Q: What does r2SCAN ΔSCF on r2SCAN+rVV10 geometries give for a Cl atom (bonded to Hf) of intact adsorbed HfCl4 on adsorbate-free Pt(111) (coverage 0.94 per nm²) (remark: not checked against measurements)?
A: The Cl 2p3/2 BE shift, initial-state part (adsorbate-free surface WF added, reference: Cl bonded to Hf in gas-phase HfCl4) is -0.42 eV.